Simulation summary

[DFT (PBE)] ordered Ga0.5Al0.5Sb (space group R3m, rhombohedral), neutral V(Ga) center, 28-atom cell: average outward movement of the atoms coordinating the defect site = -0.281 angstrom, largest displacement of a host atom = 0.296 angstrom